| compound | method | remark | activation barrier from the separately adsorbed reactants [eV] |
|---|---|---|---|
| reaction Al(C2H5)3Cl* + TiCpCl2* → Ti(C2H5)CpCl2* + Al(C2H5)2Cl* on Al-terminated γ-TiAl(110) | RPBE//rev-vdW-DF2 | may include the slab's own magnetism; a lower path, on which other bonds change too, may exist; only an estimate, as no saddle converged; further bonds break past the saddle | 2.03 |